Crystal  Space group  Case  Functional  Remark  Result
alpha-AlF3  R-3c  C on F's site  DD-RSH-CAM  -  no-phonon line energy for hole trapping by the defect in charge state 0 8.04 eV; dFC (hole capture, initial charge state 0) 3.04 eV; average vibrational quantum for hole capture by a center of charge 0 50 meV; lower bound on the HR factor for hole capture at charge 0 60.3; classical NMP hole-capture barrier (initial charge state 0) 2.05 eV; free-to-bound emission peak (radiative hole capture, initial q = 0) 5.00 eV
h-BN  -  point defect Be_B  hybrid DFT (HSE06)  not checked against measurements  no-phonon line energy for electron trapping by the defect in charge state 0 4.70 eV; reorganisation energy λ for electron capture by a centre of charge 0 0.31 eV; average phonon energy for electron capture in charge state 0 165 meV; Huang–Rhys factor (lower bound) for electron capture in the 0 charge state 1.9; classical barrier height Eb for radiationless electron capture at defect charge 0 15.53 eV; vertical emission energy for radiative electron capture by the 0 state 4.39 eV
FeSi-type RuSi  -  point defect Zn_i  hybrid DFT (HSE06)  an unsure finite-size correction; a lower state may be missing; a less sure level; a charge may not be stable; this method missed its lab check on levels  no-phonon line energy for electron trapping by the defect in charge state +2 0.38 eV; reorganisation energy λ for electron capture by a centre of charge +2 0.08 eV; average phonon energy for electron capture in charge state +2 33 meV; Huang–Rhys factor (lower bound) for electron capture in the +2 charge state 2.6; classical barrier height Eb for radiationless electron capture at defect charge +2 0.26 eV; vertical emission energy for radiative electron capture by the +2 state 0.29 eV
cubic CaF2  Fm-3m  point defect Sc_Ca  r²SCAN with HSE06 band edges  this method missed its lab check on levels  no-phonon line energy for hole trapping by the defect in charge state 0 7.59 eV; dFC (hole capture, initial charge state 0) 1.61 eV; average vibrational quantum for hole capture by a center of charge 0 50 meV; lower bound on the HR factor for hole capture at charge 0 32.5; classical NMP hole-capture barrier (initial charge state 0) 5.56 eV; free-to-bound emission linewidth at 300 K (hole capture in charge state 0) 0.77 eV
tetragonal ordered Ge0.25Si0.75  P-4m2  point defect Ba_Ge, an ordered alloy  r²SCAN with HSE06 band edges  this method missed its lab check on levels  no-phonon line energy for hole trapping by the defect in charge state -1 0.60 eV; dFC (hole capture, initial charge state -1) 0.09 eV; average vibrational quantum for hole capture by a center of charge -1 29 meV; lower bound on the HR factor for hole capture at charge -1 3.1; classical NMP hole-capture barrier (initial charge state -1) 0.73 eV; free-to-bound emission linewidth at 300 K (hole capture in charge state -1) 0.17 eV
tetragonal BaTiO3  P4mm  point defect Cl_O, on the 1b site with 2 Ti neighbours at a mean 2.05 Å  hybrid DFT (HSE06)  the perfect host is probably unstable at 0 K; this method missed its lab check on levels  no-phonon line energy for hole trapping by the defect in charge state 0 3.18 eV; dFC (hole capture, initial charge state 0) 0.77 eV; average vibrational quantum for hole capture by a center of charge 0 79 meV; lower bound on the HR factor for hole capture at charge 0 9.8; classical NMP hole-capture barrier (initial charge state 0) 1.89 eV; free-to-bound emission peak (radiative hole capture, initial q = 0) 2.41 eV
cubic Y2O3  Ia-3  Ir on Y's site, on the 8a site with 6 O neighbours at a mean 2.28 Å  hybrid DFT (HSE06)  -  no-phonon line energy for electron trapping by the defect in charge state +1 3.08 eV; reorganisation energy λ for electron capture by a centre of charge +1 0.99 eV; average phonon energy for electron capture in charge state +1 70 meV; Huang–Rhys factor (lower bound) for electron capture in the +1 charge state 14.2; classical barrier height Eb for radiationless electron capture at defect charge +1 1.09 eV; vertical emission energy for radiative electron capture by the +1 state 2.08 eV
rutile TiO2  -  point defect C_i  DD-RSH-CAM  a lower state may be missing; this method missed its lab check on levels  no-phonon line energy for hole trapping by the defect in charge state +3 3.16 eV; dFC (hole capture, initial charge state +3) 1.23 eV; average vibrational quantum for hole capture by a center of charge +3 84 meV; lower bound on the HR factor for hole capture at charge +3 14.7; classical NMP hole-capture barrier (initial charge state +3) 0.75 eV; free-to-bound emission peak (radiative hole capture, initial q = +3) 1.92 eV
gamma-InSe  R3m  point defect Mo_i  hybrid DFT (HSE06)  a lower state may be missing; this method missed its lab check on levels  no-phonon line energy for hole trapping by the defect in charge state +1 0.75 eV; dFC (hole capture, initial charge state +1) 0.17 eV; average vibrational quantum for hole capture by a center of charge +1 17 meV; lower bound on the HR factor for hole capture at charge +1 9.8; classical NMP hole-capture barrier (initial charge state +1) 0.49 eV; free-to-bound emission peak (radiative hole capture, initial q = +1) 0.58 eV
alpha-quartz SiO2  P3221  Cu on Si's site  DD-RSH-CAM  this method missed its lab check on levels  no-phonon line energy for hole trapping by the defect in charge state -2 6.02 eV; dFC (hole capture, initial charge state -2) 1.32 eV; average vibrational quantum for hole capture by a center of charge -2 99 meV; lower bound on the HR factor for hole capture at charge -2 13.4; classical NMP hole-capture barrier (initial charge state -2) 4.17 eV; free-to-bound emission peak (radiative hole capture, initial q = -2) 4.70 eV
monoclinic ordered Sc0.125Al0.875N  Cm  point defect Si_Al, an ordered alloy, on the 4b site with 4 N neighbours at a mean 1.89 Å  hybrid DFT (HSE06)  a lower state may be missing; a charge may not be stable; this method missed its lab check on levels  no-phonon line energy for hole trapping by the defect in charge state 0 5.16 eV; dFC (hole capture, initial charge state 0) 1.23 eV; average vibrational quantum for hole capture by a center of charge 0 76 meV; lower bound on the HR factor for hole capture at charge 0 16.1; classical NMP hole-capture barrier (initial charge state 0) 3.13 eV; free-to-bound emission peak (radiative hole capture, initial q = 0) 3.93 eV
t-Te  -  point defect H_i  hybrid DFT (HSE06)  an unsure finite-size correction; a charge may not be stable; this method missed its lab check on levels  no-phonon line energy for hole trapping by the defect in charge state 0 0.56 eV; dFC (hole capture, initial charge state 0) 0.38 eV
cubic ordered InAs0.25P0.75  P-43m  point defect Ti_i, an ordered alloy  hybrid DFT (HSE06)  a lower state may be missing; this method missed its lab check on levels  no-phonon line energy for electron trapping by the defect in charge state +3 0.72 eV; reorganisation energy λ for electron capture by a centre of charge +3 0.15 eV; average phonon energy for electron capture in charge state +3 31 meV; Huang–Rhys factor (lower bound) for electron capture in the +3 charge state 4.8; classical barrier height Eb for radiationless electron capture at defect charge +3 0.54 eV; vertical emission energy for radiative electron capture by the +3 state 0.57 eV
monoclinic YAl3N4  Cm  point defect Mo_Y, an ordered alloy  DD-RSH-CAM  -  no-phonon line energy for hole trapping by the defect in charge state +1 2.25 eV; dFC (hole capture, initial charge state +1) 0.73 eV; average vibrational quantum for hole capture by a center of charge +1 86 meV; lower bound on the HR factor for hole capture at charge +1 8.5; classical NMP hole-capture barrier (initial charge state +1) 0.78 eV; free-to-bound emission peak (radiative hole capture, initial q = +1) 1.52 eV
2H-MoS2  P63/mmc  point defect La_Mo  DD-RSH-CAM  the carriers may be the host's own; not converged with the cell's size; this method missed its lab check on levels  no-phonon line energy for electron trapping by the defect in charge state 0 1.14 eV; reorganisation energy λ for electron capture by a centre of charge 0 0.02 eV; vertical emission energy for radiative electron capture by the 0 state 1.12 eV; full width at half maximum of the emission band at 300 K for electron capture at charge 0 0.07 eV
alpha-Si3N4  -  point defect Re_Si, on the 6c site with 4 N neighbours at a mean 1.74 Å  hybrid DFT (HSE06)  -  no-phonon line energy for hole trapping by the defect in charge state -1 3.60 eV; dFC (hole capture, initial charge state -1) 0.68 eV; average vibrational quantum for hole capture by a center of charge -1 97 meV; lower bound on the HR factor for hole capture at charge -1 7.0; classical NMP hole-capture barrier (initial charge state -1) 3.12 eV; free-to-bound emission peak (radiative hole capture, initial q = -1) 2.92 eV
trigonal LiNbO3  -  point defect Ti_Li  r²SCAN with HSE06 band edges  this method missed its lab check on levels  no-phonon line energy for hole trapping by the defect in charge state +2 3.88 eV; dFC (hole capture, initial charge state +2) 0.72 eV; average vibrational quantum for hole capture by a center of charge +2 79 meV; lower bound on the HR factor for hole capture at charge +2 9.1; classical NMP hole-capture barrier (initial charge state +2) 3.43 eV; free-to-bound emission linewidth at 300 K (hole capture in charge state +2) 0.59 eV
tetragonal PbTiO3  P4mm  point defect Ru_Ti  r²SCAN with HSE06 band edges  -  no-phonon line energy for electron trapping by the defect in charge state +1 1.72 eV; reorganisation energy λ for electron capture by a centre of charge +1 0.51 eV; average phonon energy for electron capture in charge state +1 75 meV; Huang–Rhys factor (lower bound) for electron capture in the +1 charge state 6.8; classical barrier height Eb for radiationless electron capture at defect charge +1 0.71 eV; full width at half maximum of the emission band at 300 K for electron capture at charge +1 0.49 eV
zincblende GaP  -  point defect Sn_P  hybrid DFT (HSE06)  not checked against measurements  no-phonon line energy for electron trapping by the defect in charge state 0 1.56 eV; reorganisation energy λ for electron capture by a centre of charge 0 0.28 eV; average phonon energy for electron capture in charge state 0 32 meV; Huang–Rhys factor (lower bound) for electron capture in the 0 charge state 8.6; classical barrier height Eb for radiationless electron capture at defect charge 0 1.47 eV; vertical emission energy for radiative electron capture by the 0 state 1.28 eV
Al7BN8  Cm  Sb on Al's site, an ordered alloy, on the 4b site with 4 N neighbours at a mean 1.90 Å  hybrid DFT (HSE06)  a charge may not be stable  no-phonon line energy for hole trapping by the defect in charge state +1 2.76 eV; dFC (hole capture, initial charge state +1) 1.35 eV; average vibrational quantum for hole capture by a center of charge +1 70 meV; lower bound on the HR factor for hole capture at charge +1 19.3; classical NMP hole-capture barrier (initial charge state +1) 0.37 eV; free-to-bound emission peak (radiative hole capture, initial q = +1) 1.41 eV
alpha-GaN  -  point defect Mo_Ga  hybrid DFT (HSE06)  -  no-phonon line energy for electron trapping by the defect in charge state +2 1.95 eV; reorganisation energy λ for electron capture by a centre of charge +2 0.61 eV; average phonon energy for electron capture in charge state +2 87 meV; Huang–Rhys factor (lower bound) for electron capture in the +2 charge state 7.1; classical barrier height Eb for radiationless electron capture at defect charge +2 0.73 eV; vertical emission energy for radiative electron capture by the +2 state 1.33 eV
monoclinic HfO2  P21/c  interstitial Al  r²SCAN with HSE06 band edges  a lower state may be missing  no-phonon line energy for hole trapping by the defect in charge state +1 4.21 eV; dFC (hole capture, initial charge state +1) 1.54 eV; average vibrational quantum for hole capture by a center of charge +1 56 meV; classical NMP hole-capture barrier (initial charge state +1) 1.16 eV; free-to-bound emission linewidth at 300 K (hole capture in charge state +1) 0.78 eV
monoclinic ordered In0.125Al0.875N  Cm  point defect Ag_Al, an ordered alloy, on the 2a site with 4 N neighbours at a mean 1.91 Å  r²SCAN with HSE06 band edges + a polaron self-interaction correction  -  no-phonon line energy for electron trapping by the defect in charge state -1 1.89 eV; reorganisation energy λ for electron capture by a centre of charge -1 0.61 eV; average phonon energy for electron capture in charge state -1 74 meV; Huang–Rhys factor (lower bound) for electron capture in the -1 charge state 8.2; classical barrier height Eb for radiationless electron capture at defect charge -1 0.68 eV; full width at half maximum of the emission band at 300 K for electron capture at charge -1 0.53 eV
ferroelectric LiTaO3  R3c  Ru on Ta's site  hybrid DFT (HSE06)  -  no-phonon line energy for hole trapping by the defect in charge state -1 2.80 eV; dFC (hole capture, initial charge state -1) 0.85 eV; average vibrational quantum for hole capture by a center of charge -1 87 meV; lower bound on the HR factor for hole capture at charge -1 9.8; classical NMP hole-capture barrier (initial charge state -1) 1.12 eV; free-to-bound emission peak (radiative hole capture, initial q = -1) 1.95 eV